MS-PBEl gives Br replacing Se in Pd8Zn2Se (space group No. 123) (sublattice concentration 1/4) (remark: doubtful: it includes the strain energy of another functional's geometry) a substitution energy of 2.0 eV. PBEsol gives Sn substituting for V in B-V2O5 (space group C2/c) (1 in 12) a substitution energy of 4.5 eV. SevenNet-l3i5 (machine-learned potential) predicts that Pb replacing In in In2GaAlTe4 (space group No. 121) (sublattice concentration 1/8) (remark: doubtful: the cell's symmetry or starting geometry may have kept it from a lower structure) has a substitution energy of 0.1 eV. HSE06 gives Ga replacing B in TaAlB (space group No. 15) (sublattice concentration 1/10) (remark: doubtful: it includes the strain energy of another functional's geometry) a substitution energy of 3.0 eV. HSE06 predicts that Bi replacing Sn (next to 6 Ag and 6 Sn) in Pd4Ag5Sn3 (space group No. 156) (sublattice concentration 1/12) (remark: doubtful: it includes the strain energy of another functional's geometry) has a substitution energy of 0.1 eV. mBEEF predicts that Cu replacing Mg (site 2 of 2) in Mg6CdZnO8 (space group No. 65) (sublattice concentration 1/12) (remark: doubtful: it includes the strain energy of another functional's geometry) has a substitution energy of 4.8 eV. SOGGA predicts that Al replacing Ge (site 4 of 5) in Ge15Si (space group No. 42) (sublattice concentration 1/30) (remark: doubtful: it includes the strain energy of another functional's geometry) has a substitution energy of 0.5 eV. LDA predicts that I replacing Se (next to 1 Ba, 3 Sn and 2 Sr) in BaSrSn2Se4 (space group No. 10) (sublattice concentration 1/16) (remark: doubtful: it includes the strain energy of another functional's geometry) has a substitution energy of 0.6 eV. r2SCAN+SOC predicts that Li replacing Zn in Zr2Cu2Zn (space group No. 127) (sublattice concentration 1/6) (remark: doubtful: it includes the strain energy of another functional's geometry) has a substitution energy of 1.1 eV. LDA predicts that Mn substituting for Cu in CuIn3As2Te2 (space group P-4m2) (1 in 4) (remark: doubtful: it includes the strain energy of another functional's geometry) has a substitution energy of 0.7 eV. PET-OMat-S (machine-learned potential) predicts that Sb replacing Bi in BaPd4BiP2 (space group No. 123) (sublattice concentration 1/4) has a substitution energy of -0.3 eV. optB88-vdW gives Ge substituting for Al (next to 4 Rh and 4 Ru) in RuRhCoAl3 (space group P4mm) (1 in 12) (remark: doubtful: it includes the strain energy of another functional's geometry) a substitution energy of 1.4 eV. rev-vdW-DF2 gives Ga replacing Zn in PbSn2ZnS4 (space group No. 1) (sublattice concentration 1/4) (remark: doubtful: it includes the strain energy of another functional's geometry) a substitution energy of 0.7 eV. vdW-DF3-opt1 predicts that In replacing Au (site 3 of 3) in Sr2Au4Ga3Al (space group No. 21) (sublattice concentration 1/12) (remark: doubtful: it includes the strain energy of another functional's geometry) has a substitution energy of 1.0 eV. PBEsol predicts that Mo replacing Ta in monoclinic lanthanum tantalate (sublattice concentration 1/4) has a substitution energy of 3.8 eV. r2SCAN predicts that Ta replacing Zr in LaZrSi (space group No. 129) (sublattice concentration 1/8) has a substitution energy of 0.4 eV. PBEsol predicts that F replacing Cl in RbBr2Cl (space group No. 2) (sublattice concentration 1/6) has a substitution energy of -1.3 eV. N12 gives Al replacing Si in BaCuSi2P3 (space group No. 11) (sublattice concentration 1/8) (remark: doubtful: it includes the strain energy of another functional's geometry) a substitution energy of 0.4 eV. PBEsol predicts that Cu replacing Zn in Rb4CdZnSn2 (space group No. 12) (sublattice concentration 1/4) has a substitution energy of 0.9 eV. PET-OMat-S (machine-learned potential) predicts that Os substituting for Fe (site 1 of 4) in Sc3Fe8Ga (space group Cm) (1 in 24) has a substitution energy of 0.0 eV. r2SCAN gives Ga replacing Al in Cu3AlTe4 (space group No. 215) (sublattice concentration 1/4) a substitution energy of 0.7 eV. HSE06 predicts that P replacing O (site 3 of 4) in Ba4Zr3O10 (space group No. 139) (sublattice concentration 1/20) (remark: doubtful: it includes the strain energy of another functional's geometry) has a substitution energy of 5.9 eV. r2SCAN+D3(BJ) gives In replacing Al (site 2 of 2) in Ga4Al4PAs7 (space group No. 146) (sublattice concentration 1/8) a substitution energy of 0.4 eV. r2SCAN+D3(BJ)-ATM predicts that Mg replacing Zn (next to 2 Pd and 10 Zn) in PdZn8 (space group No. 139) (sublattice concentration 1/24) has a substitution energy of -0.1 eV. r2SCAN predicts that P substituting for C in Nb3Al2C (space group P4132) (1 in 4) has a substitution energy of 0.3 eV. PBEsol gives Hf replacing Ga in digallium pentatelluride (Ga2Te5) (space group No. 87) (sublattice concentration 1/8) a substitution energy of 0.2 eV. PET-OMat-S (machine-learned potential) predicts that Rh replacing Pt in Ba4PtO6 (space group No. 167) (sublattice concentration 1/4) has a substitution energy of -0.2 eV. optB86b-vdW predicts that Zn replacing Al in YPt2Al3 (space group No. 164) (sublattice concentration 1/27) (remark: doubtful: it includes the strain energy of another functional's geometry) has a substitution energy of 0.5 eV. r2SCAN predicts that Cu replacing Al in nickel aluminate (NiAl2O4) (space group No. 141) (sublattice concentration 1/8) (remark: doubtful: it includes the strain energy of another functional's geometry) has a substitution energy of 5.2 eV. N12 gives Ni replacing Li (site 2 of 2) in wurtz-kesterite Li2CoSnS4 (sublattice concentration 1/8) (remark: doubtful: it includes the strain energy of another functional's geometry) a substitution energy of 2.1 eV. PET-MAD-S 1.6 (machine-learned potential) predicts that Sb replacing Te in Ba2GeTe2F2 (space group No. 115) (sublattice concentration 1/8) has a substitution energy of 1.3 eV. r2SCAN gives Al replacing Ni (next to 5 Ge, 3 Ni, 1 Pd and 1 Si) in Pd4Ni4Ge5Si3 (space group No. 6) (sublattice concentration 1/8) a substitution energy of 1.4 eV.